Sr$_{3}$ZnN in R-3m, rhombohedral, Mg$_\text{Zn}$ center, 1 in 7 by r2SCAN → density of states within about 0.4 eV of the Fermi level 0.711 states/eV per atom
Co$_{2}$Al$_{3}$Si in Fd-3m, cubic, Pd$_\text{Co}$ center, 1 in 8 by r2SCAN → substitution energy 0.44 eV
HfV2O6 in C2/m by PBEsol → formation energy -2.71 eV/atom
BaSrW2O8 in I-4m2 by SevenNet-l3i5 (machine-learned potential) → lowest optical phonon at the zone centre (negative if imaginary) 54.42 cm⁻¹
(11-20) LiBa$_{2}$AgP$_{2}$ surface in P-6m2, hexagonal, 6.7 Å film by WC → computed band gap 0.52 eV
Cu$_{3}$TaSSe$_{3}$ in R3m, rhombohedral by HSE06 → hole mass (harmonic mean over directions) 0.586 m_e
WAl$_{3}$ in C2/m, monoclinic, Zr$_\text{W}$ center (11-fold site), 12.5% Zr by HSE06 → density of states within about 0.4 eV of the Fermi level 0.193 states/eV per atom
ThCr2Si2-type LaCo$_{2}$Si$_{2}$, neutral Co$_\text{Si}$ center, 25-atom cell, from the pure elements by PBEsol → formation energy 2.33 eV
Li2GeZrSe4 in No. 10, P replacing Se (next to 1 Ge, 3 Li and 2 Zr), 1-in-16 replacement by vdW-DF3-opt2 → computed gap between filled and empty levels 0.000 eV
Sr$_{2}$Ir$_{3}$PtGa$_{4}$ in P-4m2, tetragonal by BEEF-vdW → density of states within about 0.4 eV of the Fermi level 0.381 states/eV per atom
Zr$_{3}$Ni$_{4}$Si$_{4}$ in Immm, orthorhombic, Hf$_\text{Zr}$ center (12-fold site), 1 in 9 by r2SCAN → substitution energy 0.08 eV
SrZn3 in Pmmn, Mg substituting for Zn (site 1 of 2), 4.17% Mg by r2SCAN → lattice constant a 4.330 Å, lattice constant b 6.900 Å, lattice constant c 6.055 Å, mean distance from the doped site to its 6 nearest neighbours 2.692 Å, change in volume per atom 1.412 %
Cd$_{3}$Zn$_{3}$S$_{4}$Te$_{2}$ in P3m1, trigonal, neutral V$_\text{S}$ center (site 2 of 4), 36-atom cell, from the pure elements by PET-OMAD-S (machine-learned potential) → formation energy 2.98 eV
Ba3Sr2Sb3 in P63/mcm, Ca substituting for Sr, 1 in 12 by r2SCAN → lattice constant a 9.927 Å, lattice constant c 7.589 Å, mean distance from the doped site to its 14 nearest neighbours 3.845 Å, change in volume per atom -0.533 %
Pb$_{2}$UCoO$_{6}$ in Fm-3m, cubic by PBEsol (remark: doubtful) → mean distance to the nearest neighbour 2.177 Å, lattice constant a 8.146 Å, mean distance from Pb to its 12 nearest neighbours 2.880 Å
NbCu$_{2}$ in P6/mmm, hexagonal by PBEsol → density of states within about 0.2 eV of the Fermi level 0.303 states/eV per atom, mean Fermi velocity 5.499 10⁵ m/s, shear modulus (Hill average) 90.56 GPa, Young's modulus (Hill average) 233.6 GPa, elastic constant C11 331.3 GPa, elastic constant C12 119.1 GPa
Au$_{8}$Cu in I4/mmm, tetragonal, neutral O$_\text{i}$ center, 27-atom cell, Cu-rich by PBEsol → formation energy 1.33 eV
Fe2Co2Ni3Au5 in Cm by HSE06 (remark: doubtful: it includes the strain energy of another functional's geometry) → formation energy -0.02 eV/atom
(110) RuPtZnAl surface in F-43m, cubic, 4.2 Å film by r2SCAN → density of states within about 0.2 eV of the Fermi level 0.885 states/eV per atom
CoNiCu2 in P-6m2 by SevenNet-l3i5 (machine-learned potential) → shear modulus (Hill average) 59.95 GPa, Young's modulus (Hill average) 162.6 GPa, elastic constant C11 281.9 GPa, elastic constant C12 164.1 GPa, elastic constant C13 117.3 GPa, elastic constant C33 334.6 GPa
VW$_{2}$Cr$_{3}$ in P4/mmm, tetragonal by r2SCAN → lattice constant a 2.982 Å, lattice constant c 8.899 Å, density 12.05 g/cm³, mean distance to the nearest neighbour 2.571 Å, shortest distance between two atoms 2.553 Å
(100) Mg$_{2}$SnSiP$_{4}$ surface in I-4, tetragonal, 14.5 Å film by LDA (remark: doubtful: it includes the strain energy of another functional's geometry) → surface energy 1.04 J/m2
L12 ScIr$_{3}$, neutral V$_\text{Sc}$ center, 32-atom cell, Sc-rich by r²SCAN+SOC (remark: doubtful: it includes the strain energy of another functional's geometry) → formation energy 4.84 eV
Nb$_{5}$WMo$_{4}$ in P4/mmm, tetragonal by HSE06 (remark: doubtful: it includes the strain energy of another functional's geometry) → formation energy -0.11 eV/atom
MoSiC$_{2}$ in P-4m2, tetragonal, Cr$_\text{Mo}$ center, 12.5% Cr by PBEsol → density of states within about 0.4 eV of the Fermi level 0.612 states/eV per atom, spin polarisation near the Fermi level -1.03 %, net spin moment of the cell 1.751 μB, largest spin moment on one atom 1.773 μB
Ti$_{2}$PdN in P6$_{3}$/mmc, hexagonal by r²SCAN+D3(BJ)-ATM → density of states within about 0.2 eV of the Fermi level 0.755 states/eV per atom
AgBC$_{4}$P$_{4}$ in P-43m, cubic by PBEsol → electron effective mass 1.81 m_e
(010) Ga$_{5}$P$_{3}$Sb$_{2}$ surface in Imm2, orthorhombic, 10.1 Å film by HSE06 → mean distance to the nearest neighbour 2.410 Å, distance between the film's outermost nuclei 8.592 Å, shortest distance between two atoms 2.328 Å
Pt5S4Se6 in P-3m1 by HSE03 → computed widest gap near the Fermi level 0.334 eV, computed gap between filled and empty levels 0.334 eV
(100) Mg$_{2}$LaPd$_{2}$ surface in I4/mmm, tetragonal, 10.3 Å film by vdW-DF3-opt2 (remark: doubtful: it includes the strain energy of another functional's geometry) → surface energy 1.12 J/m2
SrSb2Se4 in Fdd2 by r2SCAN → lattice constant a 13.01 Å, lattice constant b 13.75 Å, lattice constant c 9.168 Å
(010) Pd$_{6}$Ag$_{5}$Bi surface in Cmmm, orthorhombic, 6.2 Å film by PBEsol (remark: doubtful) → density of states within about 0.2 eV of the Fermi level 0.295 states/eV per atom